DFT results

compound & space group & system & functional & result & expt. \\
\hline
BeCd$_{3}$Se$_{4}$ & P$\bar{4}$3m & substitutional thallium impurity at the cadmium site (TlCd), 1 in 12 & r2SCAN & unit-cell edge length a 5.914 Å; average distance from the impurity site to the 4 nearest atoms 2.841 Å; change in average atomic volume 1.609 % & - \\
LaYCo$_{2}$ & Amm2 & - & PBEsol & unit-cell edge length a 3.858 Å; b-axis length 3.985 Å; unit cell dimension c 10.47 Å & - \\
Ti$_{6}$VRh$_{5}$ & C2/m & substitutional gold impurity at the rhodium site (Au$_\text{Rh}$) (next to 4 Rh, 8 Ti and 2 V), 1 in 15 & r2SCAN & unit-cell edge length a 4.332 Å; b-axis length 12.98 Å; unit cell dimension c 6.299 Å; average distance from the impurity site to the 14 nearest atoms 2.882 Å; change in average atomic volume 0.898 % & - \\
GeSi5C6 & Cm & - & r2SCAN+D3(BJ) & unit-cell edge length a 11.07 Å; b-axis length 3.011 Å; unit cell dimension c 9.573 Å; ∠(a, c) of the conventional cell 124.1 deg & - \\
WMo3Se6Te2 & Pm & Sb substituting for Te (next to 2 Mo and 1 W), 1 in 4 & r2SCAN+rVV10 & unit-cell edge length a 5.823 Å; b-axis length 3.318 Å; unit cell dimension c 13.60 Å; average distance from the impurity site to the 3 nearest atoms 2.772 Å; change in average atomic volume -0.456 % & - \\
PtTa$_{2}$Se$_{6}$ & - & substitutional tungsten impurity at the tantalum site (WTa) in a sheet, 1 in 6 & r2SCAN & unit-cell edge length a 3.387 Å; b-axis length 18.96 Å; out-of-plane distance between the outermost atoms 3.893 Å; average distance from the impurity site to the 7 nearest atoms 2.598 Å; per-atom area change ΔA/A$_{0}$ -1.103 % & - \\
Ti4SbN2S & P-6m2 & - & r2SCAN & unit-cell edge length a 3.226 Å; unit cell dimension c 11.82 Å; density ρ 5.822 g/cm3; average nearest-neighbour interatomic distance 2.264 Å; closest atom–atom distance 2.119 Å & - \\
ordered In$_{0.125}$Ga$_{0.875}$P$_{0.125}$Sb$_{0.875}$ & Cm & - & r2SCAN & unit-cell edge length a 28.22 Å; b-axis length 4.320 Å; unit cell dimension c 7.478 Å & - \\
Nb$_{4}$WSe$_{10}$ & Cm & - & r2SCAN+rVV10 & unit-cell edge length a 5.943 Å; b-axis length 3.431 Å; unit cell dimension c 32.17 Å & - \\
ordered Ga$_{0.75}$Al$_{0.25}$N & Pmm2 & substitutional oxygen impurity at the nitrogen site (ON) (next to 1 Al and 3 Ga), 1 in 16 & r2SCAN & unit-cell edge length a 3.171 Å; b-axis length 6.342 Å; unit cell dimension c 4.479 Å; average distance from the impurity site to the 4 nearest atoms 2.006 Å; change in average atomic volume 1.171 % & - \\
Ge6 S1 Se1 Te4 & #156 & Ge-site Sn (site 3 of 6), 4.17% Sn & r2SCAN+rVV10 & unit-cell edge length a 4.079 Å; unit cell dimension c 21.34 Å; average distance from the impurity site to the 3 nearest atoms 2.947 Å; change in average atomic volume 1.277 % & - \\
BaS & F-43m & - & PBEsol & unit-cell edge length a 6.951 Å; density ρ 3.350 g/cm3; average nearest-neighbour interatomic distance 3.010 Å; average distance from S to its 4 nearest neighbors 3.010 Å & BaS (phase not stated): density = 4.25 g/cm³ (cubic) \\
ZrSnPt2S8 & P-3m1 & - & r2SCAN+D3(BJ) & unit-cell edge length a 3.598 Å; unit cell dimension c 22.15 Å & - \\
Co2Al5 & P63/mmc & W substituting for Co (12-fold site), 1 in 8 & r2SCAN & unit-cell edge length a 7.640 Å; unit cell dimension c 7.673 Å; average distance from the impurity site to the 12 nearest atoms 2.664 Å; change in average atomic volume 2.920 % & - \\
BaCaMg & C2/m & - & r2SCAN & unit-cell edge length a 12.24 Å; b-axis length 7.108 Å; unit cell dimension c 7.489 Å & - \\
stannite Ag$_{2}$CdGeSe$_{4}$ & I$\bar{4}$2m & substitutional mercury impurity at the silver site (HgAg), 1 in 8 & r2SCAN & unit-cell edge length a 5.944 Å; unit cell dimension c 12.16 Å; average distance from the impurity site to the 4 nearest atoms 2.691 Å; change in average atomic volume 1.544 % & - \\
ordered LaIr$_{2}$As$_{0.5}$P$_{1.5}$ & P$\bar{4}$m2 & substitutional lead impurity at the arsenic site (PbAs), 1 in 4 & r2SCAN & unit-cell edge length a 4.225 Å; unit cell dimension c 9.891 Å; average distance from the impurity site to the 4 nearest atoms 2.594 Å; change in average atomic volume 1.529 % & - \\
TiPdTe$_{4}$ & P$\bar{3}$m1 & substitutional lead impurity at the titanium site (PbTi), 1 in 4 & r2SCAN+rVV10 & unit-cell edge length a 4.053 Å; unit cell dimension c 11.41 Å; average distance from the impurity site to the 6 nearest atoms 3.037 Å; change in average atomic volume 2.091 % & - \\
PbSn$_{3}$Te$_{4}$ & Cmmm & - & PBEsol & unit-cell edge length a 8.960 Å; b-axis length 12.66 Å; unit cell dimension c 4.469 Å; density ρ 7.035 g/cm3; average nearest-neighbour interatomic distance 3.147 Å; average distance from Te to its 6 nearest neighbors 3.164 Å & - \\
MgZnBi & - & substitutional lead impurity at the bismuth site (PbBi) in a sheet, 1 in 8 & r2SCAN & unit-cell edge length a 4.705 Å; out-of-plane distance between the outermost atoms 4.871 Å; average distance from the impurity site to the 7 nearest atoms 3.075 Å; per-atom area change ΔA/A$_{0}$ -1.586 % & - \\
PdIn$_{6}$ & P4/mmm & substitutional gallium impurity at the indium site (GaIn) (site 1 of 3), 1 in 24 & r2SCAN & unit-cell edge length a 4.516 Å; unit cell dimension c 8.323 Å; average distance from the impurity site to the 12 nearest atoms 3.284 Å; change in average atomic volume -1.139 % & - \\
AlSCl & P21/m & Si substituting for Al, 1 in 8 & r2SCAN+D3(BJ) & unit-cell edge length a 5.309 Å; b-axis length 3.729 Å; unit cell dimension c 7.375 Å; average distance from the impurity site to the 4 nearest atoms 2.264 Å; change in average atomic volume 0.804 % & - \\
Ti3VWC5 & R3m & - & r2SCAN & unit-cell edge length a 3.037 Å; unit cell dimension c 37.26 Å & - \\
Pd23SiIn8 & I-4m2 & - & r2SCAN & unit-cell edge length a 8.176 Å; unit cell dimension c 15.34 Å & - \\